Computed values

Crystal	System	Theory	Remark	Result
InGaZnO4 in the amorphous phase	O atom (bonded to 1 In, 1 Ga and 1 Zn; 3.88 Å from the defect) at an O vacancy (charge 0; the missing O was bonded to 1 Ga and 3 Zn; nearest metals Ga at 1.5 Å, Zn at 1.5 Å, Zn at 2.6 Å, Zn at 2.7 Å and Ga at 3.6 Å)	HSE06 on r2SCAN geometries	such values missed their lab check; a learned potential made the glass	C_Q (e²qQ/h) of ¹⁷O 5.44 MHz
non-crystalline In–Ga–Zn oxide with [In]:[Ga]:[Zn] = 2:1:1	O atom (bonded to 1 In, 1 Ga and 1 Zn; 2.96 Å from the defect) at interstitial H (charge -1; as H on metal; nearest metals Zn at 1.6 Å, In at 1.8 Å, In at 3.2 Å, In at 3.4 Å and Ga at 3.5 Å)	r2SCAN	such values missed their lab check; a learned potential made the glass; usually not the lowest form at this charge; includes a lasting rearrangement of the glass	C_Q (e²qQ/h) of ¹⁷O 5.24 MHz; EFG asymmetry parameter η 0.80
non-crystalline In–Ga–Zn oxide with [In]:[Ga]:[Zn] = 3:1:2	O atom (bonded to 1 Ga and 2 Zn; 3.75 Å from the defect) at interstitial H (charge -1; as a hydroxyl; nearest metals Zn at 2.3 Å, In at 2.4 Å, In at 2.7 Å, In at 2.8 Å and In at 3.0 Å)	r2SCAN	such values missed their lab check; a learned potential made the glass; metals trap two of the electrons, and in HSE06 such forms are almost never as stable as charge +1; includes a lasting rearrangement of the glass	C_Q (e²qQ/h) of ¹⁷O -4.81 MHz; EFG asymmetry parameter η 0.53
amorphous indium zinc oxide with an atomic In:Zn ratio of 1:3	O atom (bonded to 1 In and 3 Zn; to 1 In and 2 Zn without the defect; 3.77 Å from the defect) at interstitial H (charge -1; as a hydroxyl; nearest metals Zn at 2.4 Å, Zn at 2.4 Å, In at 2.5 Å, In at 2.6 Å and Zn at 3.4 Å)	LAK on r2SCAN geometries	such values missed their lab check; a learned potential made the glass; it may ionize in a larger cell; metals trap two of the electrons, and in HSE06 such forms are almost never as stable as charge +1	C_Q (e²qQ/h) of ¹⁷O -1.89 MHz
amorphous gallium zinc oxide with an atomic Ga:Zn ratio of 2:1	O atom (bonded to 2 Ga and 1 Zn; 2.58 Å from the defect) at an O vacancy holding one H (charge -1; as H on metal; the missing O was bonded to 3 Ga; nearest metals Ga at 1.4 Å, Ga at 1.6 Å, Ga at 2.2 Å, Ga at 3.4 Å and Zn at 3.4 Å)	HSE06 on r2SCAN geometries	such values missed their lab check; a learned potential made the glass; metals trap two of the electrons, and in HSE06 such forms are almost never as stable as charge +1	C_Q (e²qQ/h) of ¹⁷O 6.03 MHz
non-crystalline In–Ga–Zn oxide with [In]:[Ga]:[Zn] = 3:1:1	O atom (bonded to 2 In, 1 Ga and 1 Zn; 3.51 Å from the defect) at interstitial H (charge -1; as a hydroxyl; nearest metals Ga at 2.4 Å, Zn at 2.7 Å, Ga at 2.8 Å, Zn at 2.8 Å and Zn at 3.0 Å)	HSE06 on r2SCAN geometries	such values missed their lab check; a learned potential made the glass; it may ionize in a larger cell; metals trap two of the electrons, and in HSE06 such forms are almost never as stable as charge +1; includes a lasting rearrangement of the glass	C_Q (e²qQ/h) of ¹⁷O 1.27 MHz
non-crystalline In–Ga–Zn oxide with [In]:[Ga]:[Zn] = 2:1:2	O atom (bonded to 1 In and 3 Zn; 3.00 Å from the defect) at interstitial H (charge -1; as H on metal; nearest metals In at 1.8 Å, Zn at 1.8 Å, In at 3.0 Å, Zn at 3.1 Å and Zn at 3.2 Å)	r2SCAN	such values missed their lab check; a learned potential made the glass; usually not the lowest form at this charge	C_Q (e²qQ/h) of ¹⁷O -2.60 MHz; EFG asymmetry parameter η 0.73
amorphous In-Ga-Zn oxide (In:Ga:Zn = 1:3:2)	O atom (bonded to 3 Ga; 2.85 Å from the defect) at an O vacancy holding one H (charge -1; as H on metal; the missing O was bonded to 3 Ga; nearest metals Ga at 1.4 Å, In at 2.1 Å, Zn at 2.4 Å, Ga at 3.3 Å and Ga at 3.4 Å)	HSE06 on r2SCAN geometries	such values missed their lab check; a learned potential made the glass; metals trap two of the electrons, and in HSE06 such forms are almost never as stable as charge +1	C_Q (e²qQ/h) of ¹⁷O 5.79 MHz